Simulation summary

Cd₂SSe (R3m, no. 160) | PET-OMat-S (machine-learned potential) | mean atomic volume: 28.0 Å^3/atom